DFT results

[scalar-relativistic Hartree-Fock] Nb + Te system (two neutral atoms in free space), head-on approach along the lowest potential curve found, at the stated c.m. energy (remark: not checked against measurements): distance of closest approach at 1 eV = 2.128 Å, distance of closest approach at 3 eV = 2.021 Å, distance of closest approach at 10 eV = 1.819 Å, distance of closest approach at 30 eV = 1.568 Å, distance of closest approach at 100 eV = 1.251 Å, distance of closest approach at 300 eV = 0.964 Å
[HSE06 at r2SCAN's lattice] zincblende Si0.5Ge0.5, Si_i, an ordered alloy, charge 0, C1 symmetry, local vibrational mode: the 2nd highest of 4: harmonic mode frequency ω (64-site supercell, Brillouin zone sampled at one point) = 454 cm⁻¹
[PBE0-D3(BJ)//ωB97X-D3(BJ)] dissociative attachment process e + SnCl2(OH) → Cl + SnCl(OH)⁻ in the gas phase (remark: not checked against measurements): thermochemical threshold at 0 K = 0.76 eV
[r2SCAN ΔSCF on HSE06 geometries] Al2O3/4H-SiC(0001), Al atom (bonded to 4 O at 1.76 to 1.80 Å; 4.5 Å into the amorphous Al2O3 from the interface at the Si face (0001) of 4H-SiC) in a stack (remark: atoms' shifts narrowly missed their lab check; one small model of the interface; the frozen core made Al's shifts 12% off in test molecules): Al 2p BE shift (reference: mean peak position inside the amorphous Al2O3 film) = -0.06 eV
[optB88-vdW//rev-vdW-DF2] Al(C2H5)2(EtCp) adsorbed on Al-terminated RuAl(100) (remark: the same calculation in rev-vdW-DF2 missed its lab check): adsorption energy ΔE_ads (exothermic negative) = -1.85 eV, formation energy, ΔE_form, using solid Al, CH4 gas and H2 gas as references = 7.65 eV
[PW6B95-D3(BJ)//ωB97X-D3(BJ)] gas-phase protolytic ligand exchange between WF6 and (CH3)3CNH2 forming W((CH3)3CNH)F5 and HF (remark: the same calculation in ωB97M-V missed its lab check on transition metals' reaction enthalpies): enthalpy of reaction at 298 K = 25.1 kJ/mol
[r2SCAN] a-InGaZnO (In:Ga:Zn = 5:1:3), Ga atom (bonded to 4 O; 2.45 Å from the defect) at interstitial H (charge -1; as a hydroxyl; nearest metals Ga at 2.4 Å, Ga at 2.5 Å, In at 2.6 Å, Zn at 3.0 Å and In at 3.1 Å) (remark: not checked against measurements; a learned potential made the glass; it may ionize in a larger cell; metals trap two of the electrons, and in HSE06 such forms are almost never as stable as charge +1; includes a lasting rearrangement of the glass; without the cell's charged background, about 0.2 eV higher per unit of positive charge; with the core hole its sign may differ): Ga 1s binding energy shift in the initial-state approximation, relative to the Ga mean in the pristine film = -0.21 eV, Ga 1s binding energy shift in the initial-state approximation, relative to the same atom without the defect = 0.22 eV
[r2SCAN+rVV10] otherwise H-terminated Si(110), reaction C2H2(g) → C2H2* (addition to dangling bonds; one C atom bonds to each site) at two top atoms that surface each other across a trough (bare Si and bare Si), 1.25 nm² supercell: TS bond distance C-Si, shorter of the two bonds formed in the reaction = 2.71 Å, TS bond distance C-Si, longer of the two bonds formed in the reaction = 5.04 Å, lower bound on the imaginary frequency of the transition state = 184 cm⁻¹